Simulation summary

reaction AlCpI2* → AlI2* + (Cp)* on Al-terminated Al3Ta(110) / rev-vdW-DF2 (remark: this method puts whole depositions too far uphill) / ΔEr (each adsorbed species calculated separately) 0.28 eV
diamond cubic Si in Fd-3m, Sc on Si's site, net spin 1 μB at charge 0 and 0 μB at charge -1 / r2SCAN (remark: the carrier changes its orbital on the way; from an extrapolated curve; such barriers missed their lab check, and real ones can be far lower) / Eb,p (classical, CC diagram, q = -1 before capture) 0.00 eV / Marcus barrier for hole capture in charge state -1 0.00 eV
a shorted capacitor of polar (Pca21) HfO2 (001) between W-ended WN(0001) electrodes, 8 cation planes thick, NiAs-type WN strained to fit the film, abrupt single-domain model, polarization counted from cubic fluorite / r2SCAN+rVV10 (remark: not checked against measurements) / minor principal strain imposed on the electrode to fit the film (positive in tension) 6.4 % / maximum in-plane principal strain applied to the electrode to match the film (positive for tension) 6.7 %
a 5-atom Mo cluster on Ti(0001), lowest form found, unreacted with the surface / PBEsol (remark: the same calculation in r2SCAN+rVV10 missed its lab check; rests on an intact structure that is metastable against reacting with the surface; the program warned about an electronic state; the slab's magnetism may be an artefact) / fragmentation energy into adsorbed clusters of 3 and 2 atoms 1.12 eV